HSE06 run on TiW3 (space group Immm) finished: average DOS within approximately ±0.2 eV of the Fermi level = 0.611 states/eV per atom, Fermi-surface average of v_F = 5.038 10⁵ m/s